With PBEsol, we obtain for MoFe<sub>2</sub>B<sub>4</sub>(001) surface (Immm) (12.5 Å thick) a mean nearest-neighbor separation of 1.935 Å, a slab thickness between the outermost nuclei of 10.81 Å and a closest atom–atom distance of 1.779 Å.